First-principles data

VW2Cr in P4/mmm was studied in r²SCAN, where its calculated band gap including spin-orbit coupling equals 0.00 eV.

Within r²SCAN, hexagonal Y₃RuIn₃Ge₂ in P6̄2m is found to have a distance between the nearest ruthenium and indium atoms of 2.78 Å, a distance between the nearest indium and germanium atoms of 2.83 Å and a distance between the nearest yttrium and ruthenium atoms of 2.97 Å.

C8H10CdCl2N4 in Pc was studied in r2SCAN+rVV10, where its mean atoms-in-molecules (AIM) basin volume for Cd equals 18.5 Å^3, its mean atoms-in-molecules (AIM) basin volume for C equals 9.4 Å^3, its mean atoms-in-molecules (AIM) basin volume for N equals 12.7 Å^3, its mean atoms-in-molecules (AIM) basin volume for H equals 6.3 Å^3 and its mean atoms-in-molecules (AIM) basin volume for Cl equals 35.0 Å^3.

Within r²SCAN, monoclinic CuTi₂O₂(PO₄)₂ in P2₁/c is found to have an E(VB) − E(VB−1) in the spin channel of the valence-band maximum of 0.31 eV.

trigonal Co₃Be₂Si in P3̄m1 was studied in r²SCAN, where its partial DOS of Co 3d states at E_F per eV and Co atom equals 0.37 and its partial DOS of Si 3p states at E_F per eV and Si atom equals 0.073.

Within r²SCAN, Sc2Rh5GeSi2 in P4/mbm is found to have a Re ε_r at 633 nm wavelength of 6.3 and an ε_2 at 633 nm of 16.

Within r²SCAN, monoclinic Y₆Zn₂S in P2₁/c is found to have an average net Bader charge per Y atom of 1.10 e, an average net Bader charge per Zn atom of -2.42 e and an average net Bader charge per S atom of -1.78 e.

Within r²SCAN, monoclinic Pd₈Ge₂Bi in C2/m is found to have a Bi NQCC (absolute value) of 328 MHz and a highest Bi NQR frequency of 53.8 MHz.

Within r2SCAN+rVV10 shifted to the HSE06 gap, rhombohedral K₂Na₂HgP₂ in R3̄m is found to have a zero-frequency electronic refractive index of 2.33, a high-frequency dielectric constant ε_∞ of 5.43, a RI at 589 nm of 2.72, a birefringence in the long-wavelength limit of 0.682, a birefringence at 589 nm of 1.095 and a photon energy hν at the 1 per micron onset of direct absorption of 2.10 eV.

rhombohedral KAcPo₂ in R3̄m was studied in r2SCAN+rVV10 shifted to the HSE06 gap, where its calculated excess of the optical onset over the energy gap equals 0.39 eV, its photon energy hν at the 10 per micron onset of direct absorption equals 2.71 eV, its direct-transition absorption coefficient α(589 nm) equals 0.00 per μm and its theoretical maximum power conversion efficiency of a 0.5 μm thick solar cell from direct absorption equals 8.8 %.

Within r²SCAN, Cu5ScS4 in Immm is found to have a zz component of the Sc electric-field-gradient tensor in its principal axis system of 0.58 ×10²¹ V/m², an asymmetry parameter of the electric field gradient at Sc of 0.97, a Sc NQCC (absolute value) of 3.08 MHz and a highest Sc NQR frequency of 0.594 MHz.

Within r2SCAN shifted to the HSE06 gap, monoclinic Bi₂CuTaO₆ in P2₁/c is found to have a refractive index n at 27° from [100] (λ = 589 nm) of 2.49, a refractive index n_b at 589 nm of 2.50 and an index of refraction at 589 nm for light polarized 55° from the c-axis of 2.60.

Within r²SCAN, Sr2RuO5 in Pnma is found to have a pressure coefficient of the band gap dE_g/dP of -4.5 meV/GPa, a calculated volume deformation potential of the band gap a_V of 0.44 eV, a calculated volume deformation potential of the minimum direct band gap of 0.33 eV, a logarithmic volume derivative of the magnetic moment of 0.19 and an incompressibility K of 99.0 GPa.

monoclinic YP₇ in P2₁/c was studied in r²SCAN, where its elastic constant C11 equals 125 GPa, its elastic constant C12 equals 30.9 GPa, its elastic constant C13 equals 44.8 GPa, its elastic constant C22 equals 109 GPa, its elastic constant C23 equals 36.0 GPa and its elastic constant C33 equals 114 GPa.

Within r2SCAN+rVV10, C15H12N10O2 in P-1 is found to have a C 2p PDOS per atom integrated over occupied states of 2.5, a mean energy of the filled carbon 2p states measured from the valence band edge of -5.41 eV, a H 1s PDOS per atom integrated over occupied states of 0.6, a mean energy of the filled hydrogen 1s states measured from the valence band edge of -6.17 eV, an O 2p PDOS per atom integrated over occupied states of 4.8 and a mean energy of the filled oxygen 2p states measured from the valence band edge of -3.43 eV.

orthorhombic Sc₅HfRu₆ in Immm was studied in r²SCAN, where its average net Bader charge per Sc atom equals 1.49 e, its average net Bader charge per Hf atom equals 1.46 e and its average net Bader charge per Ru atom equals -1.49 e.

rhombohedral CaPd₄CuGa₂ in R3̄m was studied in r²SCAN, where its bandwidth of hyperbolic dispersion equals 0.00 eV and its average imaginary part of the interband relative permittivity (800–2500 nm) equals 21.

Within r2SCAN+rVV10, rhombohedral Y₃In₃TiSe₈ in R3̄m is found to have an average net Bader charge per Y atom of 1.92 e, an average net Bader charge per In atom of 0.70 e, an average net Bader charge per Ti atom of 1.74 e and an average net Bader charge per Se atom of -1.20 e.

IrAl6Ge2 in P-62m was studied in r²SCAN, where its optical reflectivity R at 450 nm equals 65 %, its optical reflectivity R at 550 nm equals 62 %, its optical reflectivity R at 633 nm equals 60 % and its optical reflectivity R at 650 nm equals 59 %.

tetragonal Ti₃Se in I4̄ was studied in r²SCAN, where its absorptive part of the interband relative permittivity at 0.5 eV equals 65, its absorptive part of the interband relative permittivity at 0.75 eV equals 51, its absorptive part of the interband relative permittivity at 1 eV equals 40, its absorptive part of the interband relative permittivity at 1.25 eV equals 35, its absorptive part of the interband relative permittivity at 1.5 eV equals 32 and its absorptive part of the interband relative permittivity at 2 eV equals 24.

monoclinic Mo₂As₃ in C2/m was studied in r²SCAN, where its wavelength of the reflectance dip equals 570 nm and its R at the reflectance dip equals 44 %.

rhombohedral Gd₃CmZr₄O₁₄ in R3̄m was studied in r²SCAN, where its electron effective mass for density of states calculations equals 0.52 mₑ, its CB effective density of states at 300 K equals 9.3e+18 cm⁻³, its energy difference from the first conduction band to the next with the same spin equals 0.79 eV, its energy separation to the opposite-spin conduction band minimum equals 0.04 eV, its m_h equals 8.3 mₑ and its m_h* (DOS) equals 10 mₑ.

Within r²SCAN, orthorhombic Pd₃Cu₂In in Cmmm is found to have a volume-normalized absorption cross section of a small nanosphere in water (400–700 nm) of 21 μm²/μm³ and a volume-normalized absorption cross section of a small nanosphere in water (700–1350 nm) of 5.4 μm²/μm³.

CaHgSn in P63mc was studied in r²SCAN, where its average imaginary part of the interband relative permittivity (800–2500 nm) equals 16.